{"formula": "InGa2Al3As6", "sg": "Pm", "xc": "GGA-PBEsol", "cell parameter a [Å]": 7.037, "b-axis length [Å]": 4.059, "lattice constant c [Å]": 9.942}
{"formula": "FeCo5", "sg": "P-6m2", "xc": "GGA-PBEsol", "cell parameter a [Å]": 2.455, "lattice constant c [Å]": 12.04}
{"formula": "MoVS4", "sg": "P-6m2", "xc": "PBE+D3(BJ)", "cell parameter a [Å]": 3.145, "lattice constant c [Å]": 11.81}
{"formula": "Hf2S", "sg": "P63/mmc", "case": "O-for-S substitution (O_S), 1-in-8 replacement", "xc": "GGA-PBE", "cell parameter a [Å]": 3.363, "lattice constant c [Å]": 11.66, "mean dopant–neighbour distance over the 6 closest atoms [Å]": 2.494, "atomic volume change ΔΩ/Ω_0 [%]": -2.240}
{"formula": "ThBiSe", "sg": "P4/nmm", "xc": "r²SCAN", "cell parameter a [Å]": 4.388, "lattice constant c [Å]": 8.839, "crystallographic density D_x [g/cc]": 10.15, "average nearest-neighbor distance [Å]": 3.034, "shortest interatomic distance [Å]": 2.999}
{"formula": "ordered SnS1.5Te0.5", "sg": "Ima2", "case": "Bi-for-Sn substitution (Bi_Sn) (next to 4 S and 2 Te), 12.5% Bi doping", "xc": "GGA-PBEsol", "cell parameter a [Å]": 7.496, "b-axis length [Å]": 10.91, "lattice constant c [Å]": 7.465, "mean dopant–neighbour distance over the 6 closest atoms [Å]": 2.875, "atomic volume change ΔΩ/Ω_0 [%]": 1.213}
{"formula": "InAlPSb", "sg": "Pmm2", "xc": "r²SCAN", "cell parameter a [Å]": 4.212, "b-axis length [Å]": 4.287, "lattice constant c [Å]": 6.037}
{"formula": "AgHF2", "sg": "R-3m", "xc": "GGA-PBEsol", "cell parameter a [Å]": 3.711, "lattice constant c [Å]": 14.01, "crystallographic density D_x [g/cc]": 4.379, "average nearest-neighbor distance [Å]": 1.471, "shortest interatomic distance [Å]": 1.145}